Calculations on Ba2NpTaO6 in C2/m with r²SCAN yield a magnetic moment of 0.00 μB/atom.
With HSE, we obtain for LaAuSnTe3 in Cmcm a theoretical band gap of 0.61 eV.
Calculations on Ag5Au4Al2 in P2/m with r²SCAN yield an Ag 4d orbital occupancy per atom of 9.9, a centroid of the occupied Ag 4d PDOS (E_F = 0) of -4.67 eV, an Au 5d orbital occupancy per atom of 9.7, a centroid of the occupied Au 5d PDOS (E_F = 0) of -5.21 eV, an Al 3p orbital occupancy per atom of 2.6 and a centroid of the occupied Al 3p PDOS (E_F = 0) of -4.63 eV.
Calculations on Tl3PuF7 in Cm with r2SCAN+U yield a heat of formation of -2.83 eV/atom.